Crystal; Symmetry; Functional; Modulus of rigidity (G) [GPa]; Young modulus [GPa]; Poisson ratio (ν); Density ρ [g/cm^3]; Hydrostatic bulk modulus [GPa]; Universal anisotropy index A^U
Hf6Zn6N; Fd-3m; r2SCAN meta-GGA; 69.2; 175; 0.27; 11.6; 124; 0.00